Calculated properties

Q: What does rev-vdW-DF2 give for an ordered monolayer of the carboxylic acid C8H8O2 (R-COOH → RCOO* + H*, R = benzyl, H* on a surface anion) on clean Cu₂O(111) surface (areal density 3.23 nm⁻², 1-molecule supercell) (remark: this kind of calculation missed its lab check; such tilts were far too large; a non-stoichiometric surface may be more stable; protons moved, so the layer isn't quite the equation's product; includes a rearrangement of the surface)?
A: The tilt of the tails from the surface normal is 55 degrees.

Q: What does rev-vdW-DF2 give for an ordered monolayer of the sulfonic acid C4H10O3S (R-SO3H → RSO3* + ½ H2, R = butyl) on bare Ta(110) surface (areal density 4.35 nm⁻², 1-molecule supercell) (remark: this kind of calculation missed its lab check; such tilts were far too large)?
A: The tilt of the tails from the surface normal is 43 degrees.

Task: estimate the rev-vdW-DF2 result for an ordered monolayer of the thiol C11H25NS (R-SH → RS* + H*, R = 11-aminoundecyl, H* on a surface anion) on clean AlN(101̄0) surface (areal density 3.24 nm⁻², 1-molecule supercell) (remark: this kind of calculation missed its lab check; such tilts were far too large).
Answer: tilt of the tails from the surface normal 54 degrees

Q: What does rev-vdW-DF2 give for an ordered monolayer of the thiol C18H38S (R-SH → RS* + ½ H2, R = octadecyl) on bare Co(0001) surface (areal density 3.81 nm⁻², 1-molecule supercell) (remark: this kind of calculation missed its lab check; such tilts were far too large)?
A: The tilt of the tails from the surface normal is 49 degrees.

Q: What does rev-vdW-DF2 give for an ordered monolayer of the sulfonic acid C10H5F17O3S (R-SO3H → RSO3* + ½ H2, R = 1H,1H,2H,2H-perfluorodecyl) on bare Ag(111) surface (areal density 2.78 nm⁻², 1-molecule supercell) (remark: this kind of calculation missed its lab check; such tilts were far too large)?
A: The tilt of the tails from the surface normal is 48 degrees.

Q: What does rev-vdW-DF2 give for an ordered monolayer of the phosphonic acid C6H7O3P (R-PO(OH)2 → RPO3H* + H*, R = phenyl, H* on a surface anion) on clean GaN(101̄0) surface (areal density 3.04 nm⁻², 1-molecule supercell) (remark: this kind of calculation missed its lab check; such tilts were far too large; protons moved, so the layer isn't quite the equation's product)?
A: The tilt of the tails from the surface normal is 22 degrees.

Task: estimate the rev-vdW-DF2 result for an ordered monolayer of the carboxylic acid C12H22O2 (R-COOH → RCOO* + ½ H2, R = undec-10-enyl) on bare Al(111) (3.63 molecules per nm², 1 per cell) (remark: this kind of calculation missed its lab check; such tilts were far too large).
Answer: tilt of the tails from the surface normal 52 degrees